DFT results

compound & symmetry & theory & remark & formation enthalpy [eV atom⁻¹] \\
\hline
TiRuPdPt & #47 & AM05 & - & -0.57 \\
CaZnBr$_{2}$ & #166 & DFT-LDA & doubtful: it includes the strain energy of another functional's geometry & -1.36 \\